WC gives MoO6W (space group P4mm) a heat of formation of -2.08 eV atom⁻¹.